formula	space group	method	aggregate compressional wave velocity VP [km/s]	polycrystalline shear wave velocity [km/s]	Debye temperature derived from elastic moduli [K]
AlInGa₂As₃Sb	Amm2, orthorhombic	PBEsol	4.487	2.514	282.9
V₇Ge	Pm-3, cubic	PET-OMat-S (machine-learned potential)	6.499	3.365	470.9